Computed values

gas-phase protolysis TiH2CpCl + H2 → TiH3Cp + HCl by collision-limit rate theory on PW6B95-D3(BJ)//ωB97X-D3(BJ) (remark: the same calculation in ωB97M-V missed its lab check on rates; no saddle was found, and the real rate may be far lower) → log10 k∞ at 100 °C (upper limit, k∞ in cm³ molecule⁻¹ s⁻¹) -36.8, log10 k∞ at 200 °C (upper limit, k∞ in cm³ molecule⁻¹ s⁻¹) -30.6, log10 k∞ at 300 °C (upper limit, k∞ in cm³ molecule⁻¹ s⁻¹) -26.6, log10 k∞ at 400 °C (upper limit, k∞ in cm³ molecule⁻¹ s⁻¹) -23.7
gas-phase ligand exchange Co(tmeda)Cl2 + SiH3N(CH3)2 → Co(N(CH3)2)(tmeda)Cl + SiH3Cl, tmeda: tetramethylethylenediamine by collision-limit rate theory on PBE0-D3(BJ)//ωB97X-D3(BJ) (remark: not checked against measurements; no saddle was found, and the real rate may be far lower) → log10 k∞ at 100 °C (upper limit, k∞ in cm³ molecule⁻¹ s⁻¹) -23.0, log10 k∞ at 200 °C (upper limit, k∞ in cm³ molecule⁻¹ s⁻¹) -20.3, log10 k∞ at 300 °C (upper limit, k∞ in cm³ molecule⁻¹ s⁻¹) -18.5, log10 k∞ at 400 °C (upper limit, k∞ in cm³ molecule⁻¹ s⁻¹) -17.3
gas-phase protolysis ScCp2Cl + CH3CH2OH → Sc(CH3CH2O)Cp2 + HCl by collision-limit rate theory on PW6B95-D3(BJ)//ωB97X-D3(BJ) (remark: the same calculation in ωB97M-V missed its lab check on rates; no saddle was found, and the real rate may be far lower) → log10 k∞ at 100 °C (upper limit, k∞ in cm³ molecule⁻¹ s⁻¹) -18.5, log10 k∞ at 200 °C (upper limit, k∞ in cm³ molecule⁻¹ s⁻¹) -17.0, log10 k∞ at 300 °C (upper limit, k∞ in cm³ molecule⁻¹ s⁻¹) -15.9, log10 k∞ at 400 °C (upper limit, k∞ in cm³ molecule⁻¹ s⁻¹) -15.2
protonolysis reaction ScH2Br(g) + H2(g) → ScH3(g) + HBr(g) by collision-limit rate theory on CCSD(T)//ωB97X-D3(BJ) (remark: the same calculation in ωB97M-V missed its lab check on rates; no saddle was found, and the real rate may be far lower) → log10 k∞ at 100 °C (upper limit, k∞ in cm³ molecule⁻¹ s⁻¹) -40.4, log10 k∞ at 200 °C (upper limit, k∞ in cm³ molecule⁻¹ s⁻¹) -33.7, log10 k∞ at 300 °C (upper limit, k∞ in cm³ molecule⁻¹ s⁻¹) -29.4, log10 k∞ at 400 °C (upper limit, k∞ in cm³ molecule⁻¹ s⁻¹) -26.3
gas-phase protolysis Cu(iPr-amd) + CH3CH(CH3)OH → Cu(CH3CH(CH3)O) + HiPr-amd, HiPr-amd: N,N'-diisopropylacetamidine, iPr-amd: N,N'-diisopropylacetamidinate by collision-limit rate theory on r2SCAN-D4//ωB97X-D3(BJ) (remark: the same calculation in ωB97M-V missed its lab check on rates; no saddle was found, and the real rate may be far lower; the pair may be trapped as a complex) → log10 k∞ at 100 °C (upper limit, k∞ in cm³ molecule⁻¹ s⁻¹) -15.3, log10 k∞ at 200 °C (upper limit, k∞ in cm³ molecule⁻¹ s⁻¹) -14.0, log10 k∞ at 300 °C (upper limit, k∞ in cm³ molecule⁻¹ s⁻¹) -13.1, log10 k∞ at 400 °C (upper limit, k∞ in cm³ molecule⁻¹ s⁻¹) -12.5
protonolysis reaction Sc(NH2)Br2(g) + NH3(g) → Sc(NH2)2Br(g) + HBr(g) by collision-limit rate theory on CCSD(T)//ωB97X-D3(BJ) (remark: the same calculation in ωB97M-V missed its lab check on rates; no saddle was found, and the real rate may be far lower; the pair may be trapped as a complex) → log10 k∞ at 100 °C (upper limit, k∞ in cm³ molecule⁻¹ s⁻¹) -24.5, log10 k∞ at 200 °C (upper limit, k∞ in cm³ molecule⁻¹ s⁻¹) -21.2, log10 k∞ at 300 °C (upper limit, k∞ in cm³ molecule⁻¹ s⁻¹) -19.0, log10 k∞ at 400 °C (upper limit, k∞ in cm³ molecule⁻¹ s⁻¹) -17.4
gas-phase reaction CuI + HN(CH3)2 → Cu(N(CH3)2) + HI by collision-limit rate theory on r2SCAN-D4//ωB97X-D3(BJ) (remark: the same calculation in ωB97M-V missed its lab check on rates; no saddle was found, and the real rate may be far lower; the pair may be trapped as a complex) → log10 k∞ at 100 °C (upper limit, k∞ in cm³ molecule⁻¹ s⁻¹) -33.5, log10 k∞ at 200 °C (upper limit, k∞ in cm³ molecule⁻¹ s⁻¹) -28.4, log10 k∞ at 300 °C (upper limit, k∞ in cm³ molecule⁻¹ s⁻¹) -25.1, log10 k∞ at 400 °C (upper limit, k∞ in cm³ molecule⁻¹ s⁻¹) -22.7
protonolysis reaction ScH2Cl(g) + H2(g) → ScH3(g) + HCl(g) by collision-limit rate theory on ωB97M-V//ωB97X-D3(BJ) (remark: this method missed its lab check on rates; no saddle was found, and the real rate may be far lower) → log10 k∞ at 100 °C (upper limit, k∞ in cm³ molecule⁻¹ s⁻¹) -39.0, log10 k∞ at 200 °C (upper limit, k∞ in cm³ molecule⁻¹ s⁻¹) -32.6, log10 k∞ at 300 °C (upper limit, k∞ in cm³ molecule⁻¹ s⁻¹) -28.4, log10 k∞ at 400 °C (upper limit, k∞ in cm³ molecule⁻¹ s⁻¹) -25.5
the gas-phase protolysis Rh(hfac)(CO)2 + HN(CH3)2 → Rh(N(CH3)2)(CO)2 + Hhfac, Hhfac: hexafluoroacetylacetone (enol), hfac: hexafluoroacetylacetonate by collision-limit rate theory on r2SCAN-D4//ωB97X-D3(BJ) (remark: the same calculation in ωB97M-V missed its lab check on rates; no saddle was found, and the real rate may be far lower) → log10 k∞ at 100 °C (upper limit, k∞ in cm³ molecule⁻¹ s⁻¹) -27.0, log10 k∞ at 200 °C (upper limit, k∞ in cm³ molecule⁻¹ s⁻¹) -23.0, log10 k∞ at 300 °C (upper limit, k∞ in cm³ molecule⁻¹ s⁻¹) -20.3, log10 k∞ at 400 °C (upper limit, k∞ in cm³ molecule⁻¹ s⁻¹) -18.4
vapor-phase conversion of In(CH3)2F and Al(CH3)3 into In(CH3)3 and Al(CH3)2F by exchange of ligands by collision theory for hard spheres 5 Å across (remark: not checked against measurements; no saddle was found, and the real rate may be far lower) → log10 k∞ at 100 °C (upper limit, k∞ in cm³ molecule⁻¹ s⁻¹) -9.5, log10 k∞ at 200 °C (upper limit, k∞ in cm³ molecule⁻¹ s⁻¹) -9.5, log10 k∞ at 300 °C (upper limit, k∞ in cm³ molecule⁻¹ s⁻¹) -9.4, log10 k∞ at 400 °C (upper limit, k∞ in cm³ molecule⁻¹ s⁻¹) -9.4
vapor-phase conversion of HfH3F and AlH3 into HfH4 and AlH2F by exchange of ligands by collision-limit rate theory on r2SCAN-D4//ωB97X-D3(BJ) (remark: not checked against measurements; no saddle was found, and the real rate may be far lower; the pair may be trapped as a complex) → log10 k∞ at 100 °C (upper limit, k∞ in cm³ molecule⁻¹ s⁻¹) -19.3, log10 k∞ at 200 °C (upper limit, k∞ in cm³ molecule⁻¹ s⁻¹) -17.1, log10 k∞ at 300 °C (upper limit, k∞ in cm³ molecule⁻¹ s⁻¹) -15.8, log10 k∞ at 400 °C (upper limit, k∞ in cm³ molecule⁻¹ s⁻¹) -14.8
vapor-phase conversion of HfI4 and Ga(CH3)3 into Hf(CH3)I3 and Ga(CH3)2I by exchange of ligands by collision-limit rate theory on CCSD(T)//ωB97X-D3(BJ) (remark: not checked against measurements; no saddle was found, and the real rate may be far lower) → log10 k∞ at 100 °C (upper limit, k∞ in cm³ molecule⁻¹ s⁻¹) -11.3, log10 k∞ at 200 °C (upper limit, k∞ in cm³ molecule⁻¹ s⁻¹) -10.6, log10 k∞ at 300 °C (upper limit, k∞ in cm³ molecule⁻¹ s⁻¹) -10.1, log10 k∞ at 400 °C (upper limit, k∞ in cm³ molecule⁻¹ s⁻¹) -9.9
the gas-phase protolysis CoCl2 + HN(CH3)2 → Co(N(CH3)2)Cl + HCl by collision-limit rate theory on CCSD(T)//ωB97X-D3(BJ) (remark: the same calculation in ωB97M-V missed its lab check on rates; no saddle was found, and the real rate may be far lower; the pair may be trapped as a complex) → log10 k∞ at 100 °C (upper limit, k∞ in cm³ molecule⁻¹ s⁻¹) -20.1, log10 k∞ at 200 °C (upper limit, k∞ in cm³ molecule⁻¹ s⁻¹) -17.7, log10 k∞ at 300 °C (upper limit, k∞ in cm³ molecule⁻¹ s⁻¹) -16.1, log10 k∞ at 400 °C (upper limit, k∞ in cm³ molecule⁻¹ s⁻¹) -15.0
gas-phase ligand-exchange reaction Sc(N(CH3)2)3 + Al(CH3)3 → Sc(N(CH3)2)2(CH3) + Al(N(CH3)2)(CH3)2 by collision-limit rate theory on PBE0-D3(BJ)//ωB97X-D3(BJ) (remark: not checked against measurements; no saddle was found, and the real rate may be far lower; the pair may be trapped as a complex) → log10 k∞ at 100 °C (upper limit, k∞ in cm³ molecule⁻¹ s⁻¹) -11.6, log10 k∞ at 200 °C (upper limit, k∞ in cm³ molecule⁻¹ s⁻¹) -11.0, log10 k∞ at 300 °C (upper limit, k∞ in cm³ molecule⁻¹ s⁻¹) -10.6, log10 k∞ at 400 °C (upper limit, k∞ in cm³ molecule⁻¹ s⁻¹) -10.3
vapor-phase conversion of TaH3(CH3O)2 and BH3 into TaH4(CH3O) and BH2OCH3 by exchange of ligands by collision-limit rate theory on CCSD(T)//ωB97X-D3(BJ) (remark: not checked against measurements; no saddle was found, and the real rate may be far lower; the pair may be trapped as a complex) → log10 k∞ at 100 °C (upper limit, k∞ in cm³ molecule⁻¹ s⁻¹) -17.5, log10 k∞ at 200 °C (upper limit, k∞ in cm³ molecule⁻¹ s⁻¹) -15.5, log10 k∞ at 300 °C (upper limit, k∞ in cm³ molecule⁻¹ s⁻¹) -14.1, log10 k∞ at 400 °C (upper limit, k∞ in cm³ molecule⁻¹ s⁻¹) -13.2
protonolysis reaction NiCl2(g) + H2O2(g) → Ni(OOH)Cl(g) + HCl(g) by collision-limit rate theory on ωB97M-V//ωB97X-D3(BJ) (remark: this method missed its lab check on rates; no saddle was found, and the real rate may be far lower) → log10 k∞ at 100 °C (upper limit, k∞ in cm³ molecule⁻¹ s⁻¹) -14.8, log10 k∞ at 200 °C (upper limit, k∞ in cm³ molecule⁻¹ s⁻¹) -13.6, log10 k∞ at 300 °C (upper limit, k∞ in cm³ molecule⁻¹ s⁻¹) -12.7, log10 k∞ at 400 °C (upper limit, k∞ in cm³ molecule⁻¹ s⁻¹) -12.1